Calculated properties

SevenNet-0 (machine-learned potential) predicts that Ti5In4Ga in P4/mmm, no. 123 has an E_f of -0.26 eV atom⁻¹.
r2SCAN-L gives NbW3Si8 in P4/mmm, no. 123 a DOS within ~0.4 eV of EF of 0.201 states/eV per atom.
DFT-r2SCAN predicts that CuAg3Sb4 in Cm, no. 8 (remark: doubtful: it includes the strain energy of another functional's geometry) has a ΔH_mix relative to AgSb (Cmcm) and CuSb (Cmcm) of 13.63 meV/atom.
r2SCAN+rVV10 predicts that a sheet of HfSeH2 in R-3m (3 layers) has an E_vac − E_VBM of 5.78 eV.
MVS predicts that an ultrathin sheet of VTeI in P21/m, no. 11 (1-layer-thick film) has an E_vac − E_VBM of 5.38 eV.
DFT-PBEsol gives Mn3Sn2S2 in R-3m, no. 166 a calculated energy separation between the highest filled and lowest empty states of 0.000 eV.
DFT-PBEsol gives a neutral Al interstitial in ScPtAl in Pnma (24-atom cell) a DOS within ~0.4 eV of EF of 0.519 states/eV per atom.
DFT-PBEsol predicts that K4In4As3P in P1, no. 1 (remark: doubtful: it relaxed to a cell whose proportions differ from the given one's by over 8%) has an E_f of -0.40 eV atom⁻¹.
DFT-PBEsol predicts that Li2UBr6 in C2/m, no. 12 has a volume per atom of 28.8 Å3/atom.
DFT-PBEsol predicts that a titanium-for-barium substitution (TiBa) (9-fold site) in orthorhombic BaSi2 (sublattice concentration 1/8) has a calculated energy separation between the highest filled and lowest empty states of 0.000 eV.
AM05 predicts that the (100) face of CaMgGa3 in I-4m2, no. 119 (slab thickness = 4.2 Å) has a DOS within ~0.2 eV of EF of 0.363 states/eV per atom.
BEEF-vdW gives the (11-20) face of AlBNP in P3m1, no. 156 (slab thickness = 7.9 Å) a calculated direct band gap of 1.877 eV.